Q: What does PBEsol give for the (100) surface of tetragonal HfNi2Si2 (I4/mmm) (3.7 Å film)?
A: The density of states within about 0.2 eV of the Fermi energy is 0.613 states/eV per atom.

Q: What does PET-OMat-S+D3(BJ) (machine-learned potential) give for monoclinic Mg2Cd2Zn4Te5Se3 (Pm)?
A: The enthalpy of formation is -0.56 eV per atom.

Q: What does HSE06 give for tetragonal RhIn2 (I4/mcm) (remark: doubtful: it includes the strain energy of another functional's geometry)?
A: The enthalpy of formation is -0.50 eV per atom.

Task: estimate the r2SCAN result for a lithium atom occupying an aluminum lattice site (Li_Al) in θ-Al2Cu (I4/mcm) (6.25% Li).
Answer: cell length a 6.012 Å, cell parameter along the c axis 4.780 Å, average bond length at the dopant site (15 nearest neighbors) 2.918 Å and change in average atomic volume 0.001 %

Task: estimate the r2SCAN result for a neutral zirconium interstitial (Zr_i) in rhombohedral Al4HfZr2C6 (R-3m) (52-atom cell, from the pure elements).
Answer: E_form 1.54 eV

Q: What does PBEsol give for the (110) surface of tetragonal MnFe2PdNi2 (P4mm) (7.4 Å film)?
A: The work function is 4.58 eV.

Q: What does r2SCAN give for Sb substituting for Se (site 2 of 3) in CdZn5Se3Te3 (Cm) (1 in 9)?
A: The cell length a is 15.68 Å, the unit-cell parameter b is 4.241 Å, the cell parameter along the c axis is 10.09 Å, the average bond length at the dopant site (4 nearest neighbors) is 2.660 Å and the change in average atomic volume is 1.185 %.

Q: What does HSE06 give for orthorhombic CsCrI3 (Pbcn) (remark: doubtful)?
A: The computed maximum gap around the Fermi energy is 1.512 eV.

Task: estimate the HSE06 result for BaSr5Sn2Te8 (Amm2).
Answer: theoretical density 5.075 g/cm3, mean distance to the closest neighbouring atom 3.244 Å, cell length a 13.37 Å, unit-cell parameter b 9.403 Å, cell parameter along the c axis 9.543 Å and average distance from Ba to its 6 nearest neighbors 3.391 Å

Task: estimate the PBEsol result for a neutral aluminum monovacancy (V_Al) in monoclinic Mg2RhAl4Ge2 (C2/m) (36-atom cell, from the pure elements).
Answer: E_form 1.26 eV

Task: estimate the HSE06+D3 result for a 2D sheet of monoclinic HfTe5 (Cm) (3 layers).
Answer: mean distance to the closest neighbouring atom 2.887 Å, out-of-plane distance between the outermost atoms 18.25 Å and average layer spacing d_avg 7.118 Å

Task: estimate the r2SCAN result for a neutral strontium monovacancy (V_Sr) in orthorhombic SrAg2GaSn (Imm2) (25-atom cell, from the pure elements).
Answer: E_form 3.04 eV